Simulation summary

According to GGA-PBEsol, the rearranged defect that started as N on the Au site in AuAl (space group P21/m, #11) (initial site Au(2e), nearest-neighbor distance to Al 2.59 Å, β = 92°) (remark: not checked against measurements; a lower pair with a displaced host atom isn't counted; a host atom left its site as it relaxed) has a relative formation energy of N (most stable site = 0) under extreme Au-rich conditions, at which a native defect forms at no energy cost of 0.12 eV, a relative formation energy of N (most stable site = 0) under extreme Al-rich conditions, at which a native defect forms at no energy cost of 0.12 eV and a ΔEf relative to the most stable N site (midpoint chemical potentials) of 0.12 eV.